Calculated properties

According to r2SCAN+D3(BJ)-ATM, a neutral platinum-on-phosphorus antisite defect (4-fold site) in Pt<sub>7</sub>ScCa<sub>2</sub>P<sub>3</sub> [#119] (cell size N<sub>atoms</sub> = 26) has a N(E) within ~0.4 eV of E<sub>F</sub> of 0.375 states/eV per atom.
At the r2SCAN+SOC level, the neutral niobium vacancy (site 1 of 2) in Nb<sub>3</sub>TaHf<sub>2</sub>C<sub>6</sub> [#164] (cell size N<sub>atoms</sub> = 36) shows a N(E) within ~0.4 eV of E<sub>F</sub> of 0.259 states/eV per atom.
At the HLE17 level, LaYSc6 [P-6m2] shows a N(E) within ~0.4 eV of E<sub>F</sub> of 1.986 states/eV per atom.
According to HSE06, ZnPt<sub>5</sub>Co<sub>4</sub> [#123] (remark: doubtful: the cell isn't fully relaxed) has a N(E) within ~0.4 eV of E<sub>F</sub> of 0.411 states/eV per atom, a spin polarization P close to the Fermi level of -54.48 %, a shear modulus (VRH average) of 65.34 GPa, an E<sub>VRH</sub> of 172.9 GPa, a C<sub>11</sub> of 303.4 GPa and a C<sub>12</sub> of 99.24 GPa.